Calculated properties

compound, symmetry, case, method, remark, result
LuK3Br6, R3, -, r²SCAN, -, cell volume per atom 37.4 Å³ per atom
ordered InTe0.5Se0.5, Cm, -, HSE06+D3, -, lowest optical phonon frequency at Γ (imaginary shown as negative) 61.39 cm⁻¹
InNaRb2F6, I4/m, under biaxial strain of +1.2% in the (110) plane, HSE, -, calculated direct band gap 7.691 eV
W3TaHf4Si4, I-42m, under biaxial strain of -2.25% in the (001) plane, MACE-MPA-0 (machine-learned potential), -, cell volume per atom 16.6 Å³ per atom
SnAuNaSe2, P2/c, -, DSH+SOC, -, calculated band gap 1.16 eV
Bi4Se3O4, Amm2, under biaxial strain of -3.6% in the (010) plane, HSE, -, cell length a 8.043 angstrom; b-axis length 4.019 angstrom; lattice parameter c 12.83 angstrom; D_calc 9.105 g/cm³; ⟨dNN⟩ 2.381 angstrom; shortest O–neighbor distance in the first coordination shell 2.257 angstrom
SnMo2P, Pmn2_1, -, GGA-PBEsol, without LO-TO splitting, highest-frequency Γ mode without LO–TO splitting 398 cm⁻¹
AcNaSeTe, R3m, -, HSE03, -, calculated direct band gap 3.027 eV
SrC2N2Se2, C2/c, on the lattice of CaC2N2Se2, evGW0@r2SCAN, -, calculated band gap 5.61 eV
GeSi6C, R3m, P = 15 GPa, MS1, -, "near-Fermi-level density of states (DOS, window half-width ≈ 0.2 eV) 0.024 states/eV per atom"
MoTaAs2, Imm2, under biaxial strain of +2% in the (100) plane, GGA-PBEsol, -, "near-Fermi-level density of states (DOS, window half-width ≈ 0.2 eV) 0.388 states/eV per atom; average Fermi velocity 4.447 10⁵ m/s; Drude ħω_p (rms average over x, y and z) 3.587 eV; (ρλ)_avg over directions 18.41 10⁻¹⁶ Ω m²; total energy per atom referenced to zero strain 12.23 meV per atom; mean in-plane stress (negative in compression) 5.828 GPa"
CsAlBiH, P3m1, -, SCAN0, -, calculated band gap 1.98 eV